single-layer SnSe2 stacked on polar single-layer Ga2Se3 with the α-In2Se3 structure (1×1 on 1×1 cells, the polar layer strained to fit, the polar layer's dipole towards SnSe2, which lies on its fourfold side) was studied in optB86b-vdW (remark: not checked against measurements; rough, as the gap is nearly or fully closed), where its theoretical E_gap equals 0.01 eV. rutile TiO2 with 1 Dy_Ti and 1 H_i per 16-f.u. cell (lowest arrangement found, stress-free, space group P1) was studied in DD-PBE0 on r2SCAN+rVV10 geometries (remark: not checked against measurements; the rutile cell can't hold a distortion that may lower it; 4f levels left out), where its theoretical E_gap equals 3.19 eV. Within HSE06 on r2SCAN+rVV10 geometries, vacancy-compensated Ga-doped ZrO2 in the antipolar Pbca structure, 6.25% Ga on cation sites, 1.56% V_O on O sites (clamped to the polar phase's (111) plane at 0% biaxial strain, in its own lowest orientation, one quasi-random Zr30Ga2O63 cell) (remark: not checked against measurements) is found to have a theoretical E_gap (counting any defect levels) of 5.22 eV. layered hexagonal (held flat) AlN with Ca on 16.7% of the cation sites and Ge on 16.7% of the cation sites (stress-free, one quasi-random Al32Ca8Ge8N48 cell) was studied in r2SCAN+rVV10 (remark: the same calculation in HSE06 missed its lab check), where its theoretical E_gap (counting any defect levels) equals 1.71 eV. Within HSE06 on r2SCAN+rVV10 geometries, a bilayer of H-MoSeTe (Se-Mo-Te from the bottom) in AbA CaC stacking (sites lettered from the bottom, anions in capitals) (remark: not checked against measurements) is found to have a theoretical E_gap of 0.98 eV. Within HSE06 on r2SCAN+rVV10 geometries, polar orthorhombic (Pca21) Hf0.5Zr0.5O2 with Ge on 6.25% of the cation sites and Ti on 6.25% of the cation sites (stress-free, one quasi-random Hf14Zr14Ge2Ti2O64 cell, lowest unconstrained path found for polarization reversal in 32 formula units) (remark: the saddle is unconfirmed) is found to have a theoretical E_gap (at the transition state) of 4.84 eV. Within r2SCAN+rVV10, layered perovskite Sr4Ti3O10 (Ruddlesden-Popper type) with Zr occupying 2 of the Ti sites in every 2 formula units (lowest arrangement found, stress-free, space group P21/c) (remark: not checked against measurements; the Ruddlesden-Popper cell can't hold tilts that may lower it) is found to have a theoretical E_gap of 2.40 eV. vacancy-compensated Ba-doped HfO2 in the antipolar Pbca structure, 6.25% Ba on cation sites, 3.12% V_O on O sites (clamped to the polar phase's (111) plane at +2% biaxial strain, in its own lowest orientation, one quasi-random Hf30Ba2O62 cell) was studied in LDA (remark: not checked against measurements), where its theoretical E_gap (counting any defect levels) equals 4.01 eV. polar o-Hf0.5Zr0.5O2 co-doped with cation-site Y (3.12%) and anion-site F (1.56%) (stress-free, one quasi-random Zr16Hf15YO63F cell, uniform polarization reversal with oxygen crossing the cation planes, through Pbcm) was studied in HSE06 on r2SCAN+rVV10 geometries, where its theoretical E_gap (at the transition state) equals 5.66 eV. wz-AlN:Mg,Si with 8.33% Mg and 8.33% Si as percentages of all cation sites ((0001) film at 0% biaxial strain, one quasi-random Al40Mg4Si4N48 cell, lowest unconstrained path found for polarization reversal in 48 formula units) was studied in HSE06 on r2SCAN+rVV10 geometries, where its theoretical E_gap (at the transition state) equals 4.60 eV. Within HSE06 on r2SCAN+rVV10 geometries, wurtzite ZnO with 25% Be on the cation sublattice ((0001) film at -1% biaxial strain, one quasi-random Zn36Be12O48 cell, uniform polarization reversal through the layered hexagonal structure) is found to have a theoretical E_gap (at the transition state) of 3.44 eV. Within GGA-PBEsol, holmium-doped HfO2, monoclinic P21/c polymorph, 18.8% cation-site substitution, 4.69% of O sites vacant as compensation (stress-free, one quasi-random Hf26Ho6O61 cell) (remark: not checked against measurements; 4f levels left out) is found to have a theoretical E_gap (counting any defect levels) of 3.77 eV. Within HSE06 on r2SCAN+rVV10 geometries, wz-AlN:Ca,Ti with 16.7% Ca and 16.7% Ti as percentages of all cation sites ((0001) film at +3% biaxial strain, one quasi-random Al32Ca8Ti8N48 cell, lowest unconstrained path found for polarization reversal in 48 formula units) is found to have a theoretical E_gap (at the transition state) of 2.45 eV. Within HSE06 on r2SCAN+rVV10 geometries, wurtzite Al0.67Sc0.33N carrying Zn on the cation sublattice at 4.17% site occupancy and O on the anion sublattice at 4.17% site occupancy (stress-free, one quasi-random Al30Sc16Zn2N46O2 cell) (remark: this method missed its lab check) is found to have a theoretical E_gap (counting any defect levels) of 4.27 eV. Within LDA, Fe-doped zinc-blende AlN (4.17% of cations replaced) (stress-free, one quasi-random Al46Fe2N48 cell) (remark: the same calculation in HSE06 missed its lab check) is found to have a theoretical E_gap (counting any defect levels) of 1.01 eV. Within DD-PBE0 on r2SCAN+rVV10 geometries, perovskite BaZrO3 with 2 Hf for Zr in 8 formula units (one quasi-random cell, stress-free, space group Cmcm) (remark: not checked against measurements; its symmetry isn't settled) is found to have a theoretical E_gap of 5.15 eV.